ωB97M-V//r2SCAN+rVV10 run on amorphous-state ZrF4, reaction Zr* + 4 F* + 4 Si(CH3)3(OCH3)(g) → Zr vacancy + Zr(OCH3)4(g) + 4 SiF(CH3)3(g) at a top Zr atom (originally bonded to 6 F), surface unit cell of 1.39 nm² (remark: r2SCAN+rVV10 missed its lab check on which materials etch; one site of one small amorphous model) finished: overall ΔE per removed atom = 2.75 eV
LAK on r2SCAN geometries run on crystalline AlP (F-43m) containing 6.25 Se_P impurities per hundred P sites (1.5×10²¹ cm⁻³), neutral dopants arranged periodically, fixed undoped r2SCAN cell, without spin-orbit interaction (remark: not checked against measurements) finished: rigid-band Fermi level above the CBM of the pristine host at the same electron density = 0.477 eV, density of states at the Fermi energy for a rigid-band model of the pristine host with equal electron density = 5.8e+21 per eV per cm³
r2SCAN+rVV10//rev-vdW-DF2 run on Al(CH3)3 adsorbed on Al/Sc-terminated Al3Sc(111) precovered with 2.5 (MeCp) per nm², 2.03 nm² cell (remark: the same calculation in rev-vdW-DF2 missed its lab check on clean surfaces; the surface itself rearranges; may include a further rebuilding of the surface; the clean surface's cell may differ in width; it binds differently on the clean surface) finished: shift in adsorption energy vs. the clean surface (positive if weaker) = 0.46 eV
LC-ωPBE-D3(BJ)/SMD//B3LYP-D4 run on Zr–N bond breaking by HF(aq) aided by H3O⁺(aq) at an oxidized zirconium nitride surface (cluster model: ZrF3-NHZr(OH)3), 3 more waters included explicitly, 1 mol dm⁻³ etchant with its components already associated, metal first takes up the new ligand (remark: this method missed its lab check; includes the metal's uptake of water; the metal may hold too few waters; forms with a further bridge, which can be much lower, were left out) finished: Gibbs free energy change ΔG on going from the separated reactants to the second TS (Zr–N scission) at 25 °C = -187.4 kJ mol⁻¹, free energy of the product complex with respect to the isolated reactants at 25 °C = -309.9 kJ mol⁻¹
DFT-PBEsol run on α-cristobalite SiO2(101) with 4.9 single silanols per nm², band of the O-H stretch of weakly hydrogen-bonded OH bonded to Hf and Si (mixed with the O-H stretch of hydrogen-bonded OH bonded to Si; one mode per cell) at the reacting site after the step O-HfCl3* + glycol → O-HfCl2(OCH2CH2OH)* + HCl (earlier: HfCl4 binds at O-H and loses Cl as HCl), 1.6 nm² cell (remark: not checked against measurements; another conformer than in r2SCAN+rVV10; the product may have lower forms; rough, from few k-points) finished: sum of the two in-plane components of the infrared intensity per cell = 100 km/mol
harmonic transition-state theory on optB88-vdW//rev-vdW-DF2 run on (CH3)2NNH2* → CH3N(CH2)NH2* + H* on Ru(0001) with 1.3 2,4-dimethylpentadienyl ligands per nm² preadsorbed, 1.59 nm² cell, dmpd: 2,4-dimethylpentadienyl (remark: the same calculation in rev-vdW-DF2 missed its lab check on clean surfaces' barriers; any barrier to entering the layer is left out; may be too fast, as any rise to the separated fragments isn't counted) finished: decadic logarithm of the reactive sticking coefficient at 300 °C in the absence of blocking by the layer = 0.0
DFT (LDA) run on monoclinic HfO2, space group P21/c, doped with gadolinium (6.25% of cation sites) and containing 1.56% compensating oxygen vacancies, lattice-matched to the polar phase's (111) plane under +2% biaxial strain, own minimum-energy orientation, cation disorder from a single Hf30Gd2O63 SQS (remark: not checked against measurements) finished: ΔE relative to the polar Pca2_1 film = -0.5 meV per formula unit
r2SCAN on r2SCAN+rVV10 geometries run on β-Si3N4(0001) with 6.0 NH2 and 6.0 NH per nm², C atom (in a molecule with no bond to the surface; bonded to O and 3 C; C-O 1.43 Å, C-C 1.52 to 1.53 Å; one of 3 alike) of intact adsorbed Hf(OtBu)4, coverage 0.67 per nm² finished: Bader atomic charge q(C) in the electronic ground state = 0.58 e, q_Bader(C) with the core hole (hole charge included) = -0.52 e, adsorbate Bader electron gain in the core-hole state (overstates charge transfer) = 0.05
RPBE//r2SCAN+rVV10 run on monoclinic HfO2(-111), hydroxylated with 2.3 nm⁻² terminal OH, 2.3 nm⁻² bridging OH and 2.3 nm⁻² H2O, reaction O-H* + SiH3(NiPr2) → O-SiH3* + HNiPr2 (first ligand exchange), surface cell area 1.31 nm² (remark: r2SCAN+rVV10 missed its lab check on barriers; a higher saddle may lie on the way) finished: activation energy from the adsorbed state = 1.23 eV, energy of the transition state above the separated reactants = 1.73 eV
harmonic transition-state theory on RPBE//rev-vdW-DF2 run on the reaction SiH3CH3* → SiH2CH3* + H* on Ru/Si-terminated CsCl-type RuSi(110) precovered with 14.4 Si per nm², 0.97 nm² cell (remark: the surface itself rearranges) finished: common logarithm of the rate constant of the back reaction in s⁻¹ per site, at 300 °C and unit coverages = 1.4
r2SCAN+rVV10 run on monolayer SiS in the SnS structure, in a form with the cell's two metals shifted opposite ways, on the polar form's lattice (remark: not checked against measurements; the gap closes away from the polar form, so it's sensitive to the k-mesh; the gap closes, so it's sensitive to the k-mesh) finished: E − E_polar = 357.81 meV per 4-atom cell
r2SCAN ΔSCF on r2SCAN+rVV10 geometries run on hydroxylated m-ZrO2(-111) at a bridging OH coverage of 4.5 nm⁻², surface Zr atom (bonded to 6 O, and to O of the adsorbate; 1.7 Å below the adsorbate-free surface's top heavy atom) beside intact adsorbed BuOH, θ = 0.75 nm⁻² (remark: its lab check passed, but had no case like this; its calibration, in a metal, may not carry over; a bond of the surface opens; less sure for a transition metal in a compound) finished: binding energy Eb of the zirconium 3d5/2 level with respect to the vacuum level of the surface without adsorbates (calibrated to one measured line) = 186.14 eV
DFT-r2SCAN run on a-In–Ga–Zn–O with cation ratio In:Ga:Zn = 5:1:6, O atom (bonded to 4 Zn; 2.63 Å from the defect) at an O vacancy holding one H (charge +1; as H on metal; the missing O was bonded to 2 In and 2 Zn; nearest metals Zn at 1.7 Å, In at 2.0 Å, In at 2.6 Å, Zn at 2.8 Å and Zn at 3.0 Å) (remark: such values missed their lab check; a learned potential made the glass) finished: ¹⁷O quadrupolar coupling constant C_Q = -2.28 MHz, asymmetry parameter η of the electric field gradient tensor = 0.30
DFT-r2SCAN run on a-In–Ga–Zn–O with cation ratio In:Ga:Zn = 3:1:2, O atom (bonded to 5 In; to 4 In without the defect; 2.82 Å from the defect) at an O vacancy (charge 0; the missing O was bonded to 4 In; nearest metals In at 2.0 Å, In at 2.1 Å, In at 2.2 Å, In at 2.6 Å and Ga at 3.5 Å) (remark: not checked against measurements; a learned potential made the glass; includes a lasting rearrangement of the glass; with the core hole its sign may differ) finished: O 1s binding energy shift without final-state effects, relative to the O average in the defect-free film = -0.01 eV, initial-state ΔBE(O 1s) vs. the same atom without the defect = 0.16 eV
rev-vdW-DF2//r2SCAN+rVV10 run on AgCl bulk in Fm-3m, etch reaction AgCl(s) + PMe3(g) → AgCl(PMe3)(g) (remark: only r2SCAN+rVV10 has a lab check's verdict) finished: overall ΔE per removed atom = 0.10 eV
LAK + defect scattering theory run on PtSi in Pnma, O at a vacancy of Pt near Pt on Si's site (remark: not checked against measurements; the crystal distorts easily, so it may depend on the cell; may depend on the cell's size) finished: average residual resistivity per at.% over crystal directions, dilute limit = 54.2 μΩ cm per at.%